TmAgSe2 in P212121, no. 19 by r2SCAN -> strongest infrared line 126 cm-1, strongest infrared line's intensity 238 km/mol, total infrared intensity 871 km/mol, highest polar longitudinal frequency 208 cm-1
α-Mg3As2 by r2SCAN -> strongest infrared line 255 cm-1, strongest infrared line's intensity 1401 km/mol, total infrared intensity 1899 km/mol, highest polar longitudinal frequency 327 cm-1
Sr2H3I in P-3m1, no. 164 by r2SCAN -> strongest infrared line 474 cm-1, strongest infrared line's intensity 6464 km/mol, total infrared intensity 10907 km/mol, highest polar longitudinal frequency 1024 cm-1
Gd11Y5O24 in C2, no. 5 by r²SCAN and HSE06 -> strongest infrared line 273 cm-1, strongest infrared line's intensity 3987 km/mol, total infrared intensity 33342 km/mol, highest polar longitudinal frequency 603 cm-1
Ba3Al2P4 in Pnma, no. 62 by r²SCAN+rVV10 and r²SCAN -> strongest infrared line 360 cm-1, strongest infrared line's intensity 808 km/mol, total infrared intensity 5318 km/mol, highest polar longitudinal frequency 439 cm-1
BaLaBiNiO6 in P1, no. 1 by r²SCAN+U and HSE06 -> strongest infrared line 291 cm-1, strongest infrared line's intensity 1472 km/mol, total infrared intensity 7331 km/mol, highest polar longitudinal frequency 612 cm-1
CuAlP2S6 in R3 by r²SCAN+rVV10 and r²SCAN -> strongest infrared line 311 cm-1, strongest infrared line's intensity 896 km/mol, total infrared intensity 3238 km/mol, highest polar longitudinal frequency 591 cm-1
La3WO7 in P21/m, no. 11 by r²SCAN+U and HSE06 -> strongest infrared line 238 cm-1, strongest infrared line's intensity 1775 km/mol, total infrared intensity 12775 km/mol, highest polar longitudinal frequency 695 cm-1
Ba2CaCuGa2F14 in C2/c, no. 15 by r²SCAN and HSE06 -> strongest infrared line 491 cm-1, strongest infrared line's intensity 470 km/mol, total infrared intensity 4636 km/mol, highest polar longitudinal frequency 588 cm-1
CaGeIrO6 in P-31c, no. 163 by r²SCAN and HSE06 -> strongest infrared line 507 cm-1, strongest infrared line's intensity 3861 km/mol, total infrared intensity 8150 km/mol, highest polar longitudinal frequency 722 cm-1
Ba(OH)Br in Pnma by r2SCAN -> strongest infrared line 444 cm-1, strongest infrared line's intensity 329 km/mol, total infrared intensity 1091 km/mol, highest polar longitudinal frequency 3789 cm-1
YSc(AsO4)2 in I-4m2, no. 119 by r2SCAN -> strongest infrared line 775 cm-1, strongest infrared line's intensity 2888 km/mol, total infrared intensity 9164 km/mol, highest polar longitudinal frequency 956 cm-1
Ga2SnO4 in Ama2, no. 40 by r2SCAN -> strongest infrared line 484 cm-1, strongest infrared line's intensity 930 km/mol, total infrared intensity 4653 km/mol, highest polar longitudinal frequency 825 cm-1
SiSeS in Cmmm by r²SCAN+rVV10 and r²SCAN -> strongest infrared line 357 cm-1, strongest infrared line's intensity 450 km/mol, total infrared intensity 806 km/mol, highest polar longitudinal frequency 606 cm-1
SrAgF6 in P-1, no. 2 by r²SCAN and HSE06 -> strongest infrared line 405 cm-1, strongest infrared line's intensity 393 km/mol, total infrared intensity 1603 km/mol, highest polar longitudinal frequency 621 cm-1
AuS in C2/m, no. 12 by r²SCAN+rVV10 and r²SCAN -> strongest infrared line 326 cm-1, strongest infrared line's intensity 147 km/mol, total infrared intensity 160 km/mol, highest polar longitudinal frequency 346 cm-1
AgCuS in Pnma by r2SCAN -> strongest infrared line 262 cm-1, strongest infrared line's intensity 126 km/mol, total infrared intensity 333 km/mol, highest polar longitudinal frequency 337 cm-1
BaGeS3 in P21/c, no. 14 by r²SCAN+rVV10 and r²SCAN -> strongest infrared line 425 cm-1, strongest infrared line's intensity 270 km/mol, total infrared intensity 1485 km/mol, highest polar longitudinal frequency 451 cm-1
orthorhombic SrCeO3 by r2SCAN -> strongest infrared line 367 cm-1, strongest infrared line's intensity 976 km/mol, total infrared intensity 5731 km/mol, highest polar longitudinal frequency 603 cm-1
spinel ZnAl2S4 by r2SCAN -> strongest infrared line 338 cm-1, strongest infrared line's intensity 2622 km/mol, total infrared intensity 3890 km/mol, highest polar longitudinal frequency 478 cm-1
CrH2P3O10 in P21/c, no. 14 by r²SCAN+U and HSE06 -> strongest infrared line 3338 cm-1, strongest infrared line's intensity 2078 km/mol, total infrared intensity 15072 km/mol, highest polar longitudinal frequency 3496 cm-1
Dy3CuSiS7 in P63, no. 173 by r2SCAN -> strongest infrared line 259 cm-1, strongest infrared line's intensity 1237 km/mol, total infrared intensity 4956 km/mol, highest polar longitudinal frequency 574 cm-1
AgCrSe2 in R3m, no. 160 by r²SCAN and PBEsol+U -> strongest infrared line 250 cm-1, strongest infrared line's intensity 443 km/mol, total infrared intensity 571 km/mol, highest polar longitudinal frequency 288 cm-1
Rb2PdC2 in P-3m1, no. 164 by r2SCAN -> strongest infrared line 307 cm-1, strongest infrared line's intensity 137 km/mol, total infrared intensity 348 km/mol, highest polar longitudinal frequency 510 cm-1
orthorhombic La2TiO5 by r2SCAN -> strongest infrared line 239 cm-1, strongest infrared line's intensity 2098 km/mol, total infrared intensity 8741 km/mol, highest polar longitudinal frequency 849 cm-1
LaAgSe2 in P21/c by r²SCAN+rVV10 and r²SCAN -> strongest infrared line 136 cm-1, strongest infrared line's intensity 218 km/mol, total infrared intensity 960 km/mol, highest polar longitudinal frequency 207 cm-1
C4H6CoO6 in P21/c, no. 14 by r²SCAN+U+rVV10 and HSE06 -> strongest infrared line 3163 cm-1, strongest infrared line's intensity 4532 km/mol, total infrared intensity 10617 km/mol, highest polar longitudinal frequency 3260 cm-1
In(NH3)(NH2)F2 in P21/c, no. 14 by r²SCAN+rVV10 and r²SCAN -> strongest infrared line 3448 cm-1, strongest infrared line's intensity 400 km/mol, total infrared intensity 3670 km/mol, highest polar longitudinal frequency 3515 cm-1
CaYMo2O8 in I-4, no. 82 by r²SCAN+U and HSE06 -> strongest infrared line 685 cm-1, strongest infrared line's intensity 3280 km/mol, total infrared intensity 11318 km/mol, highest polar longitudinal frequency 887 cm-1
CsI3 in Pnma by r²SCAN+rVV10 and r²SCAN -> strongest infrared line 151 cm-1, strongest infrared line's intensity 61.0 km/mol, total infrared intensity 226 km/mol, highest polar longitudinal frequency 163 cm-1
SnGe2Se3 in P3m1, no. 156 by r²SCAN+rVV10 and r²SCAN -> strongest infrared line 86 cm-1, strongest infrared line's intensity 3226 km/mol, total infrared intensity 4269 km/mol, highest polar longitudinal frequency 202 cm-1
Fe2Cr(PO4)3 in R-3c, no. 167 by r²SCAN+U and HSE06 -> strongest infrared line 894 cm-1, strongest infrared line's intensity 4655 km/mol, total infrared intensity 20151 km/mol, highest polar longitudinal frequency 1291 cm-1